DFT (PBEsol) run on CrZrTi3N5 (space group Cm) finished: average bond length from Cr to its 6 closest atoms = 2.119 Å, average bond length from Zr to its 6 closest atoms = 2.171 Å